DFT results

AuCu₃In₂ (space group Amm2) was studied in PBEsol (remark: without LO-TO splitting), where its top optical phonon equals 198 cm-1.
Within r2SCAN, GeSn₂ (space group P3m1) (remark: without LO-TO splitting) is found to have a top optical phonon of 225 cm-1.
BaGeF6 (space group R-3) was studied in optPBE-vdW (remark: without LO-TO splitting), where its top optical phonon equals 575 cm-1.
Within HSE06, NaLi₂Sb (space group R3m) (remark: without LO-TO splitting) is found to have a top optical phonon of 392 cm-1.